DFT results

- iPr-amd adsorbed on Co/Si-terminated CoSi2(110), iPr-amd: N,N'-diisopropylacetamidinate: RPBE//rev-vdW-DF2 (remark: the same calculation in rev-vdW-DF2 missed its lab check) formation energy (against CH4(g), NH3(g) and H2(g)) 8.41 eV
- atomic C adsorbed on Mo/Si-terminated tetragonal MoSi2(110): r²SCAN+rVV10//rev-vdW-DF2 (remark: the same calculation in rev-vdW-DF2 missed its lab check) formation energy (against CH4(g) and H2(g)) 1.46 eV